First-principles data

La₂SbSe in R3̄m, rhombohedral by DFT-r2SCAN → density of states within about 0.4 eV of the Fermi energy 0.426 states/eV per atom, relative energy E_rel (reference: P4/mmm ordering) -13.94 meV per atom